When RhSc2Zn (Fm-3m) is calculated with r2SCAN, the real part of the dielectric constant at a wavelength of 633 nm is -0.48 and the imaginary part of the dielectric function at 633 nm is 7.2.